Within transition-state theory on optB88-vdW//r2SCAN+rVV10 (no better than guessing on published processes), the initial uptake of MoCl5 after the inhibitor methanethiol (100 Pa; a full layer wherever it stays) on clean TiN(100) vs. a-SiO₂ with 4.1 OH/nm² (partial pressure of the precursor: 10 Pa) (remark: r2SCAN+rVV10 missed its lab check on sticking probabilities; first steps on ideal surfaces, not a film's selectivity; one patch of a glass that a learned potential made; the slab has a lower form; this approach missed its lab check on selectivity; uptake on SiO2 may be too low; uptake on TiN(100) is rough) is found to have a log10 of the uptake rate ratio, TiN(100) versus SiO₂, 250 °C of 0.0.